{"formula": "4H-SiC", "sg": "P63mc", "case": "O on C's site next to interstitial H, on the hexagonal site of C, net spin 0 μB at charge +3 and 1 μB at charge +2", "xc": "HSE06", "remark": "one charge is never the lowest (negative U); the pair isn't bound at some charges; one vibration describes it poorly; such barriers missed their lab check, and real ones can be far lower", "classical h⁺ capture barrier (CCD curve crossing, q_initial = +2) [eV]": 0.28, "Marcus barrier height for hole trapping at the defect with charge +2 [eV]": 0.14}